## diamond cubic silicon [Fd-3m], point defect Ag_Si, charge -1, spin 1, about C3v symmetry, nucleus: Si with 3 Si at 2.32 Å and 1 Ag at 2.41 Å, 2.41 Å from the atom with the most spin
DD-PBE0 on HSE06 geometries results
remark: the ground state is unsure
net spin within the atom's Voronoi cell: 0.017 electrons

## β-silicon carbide, point defect Si_i, 3C polytype, charge +1, spin 1/2, about Cs symmetry, nucleus: Si with 3 C at 1.77 to 1.98 Å and 4 Si at 2.14 to 2.39 Å, part of the defect, 2.14 Å from the atom with the most spin
DD-PBE0 on HSE06 geometries results
remark: this charge is never the stable one; the state is in doubt
net spin within the atom's Voronoi cell: 0.022 electrons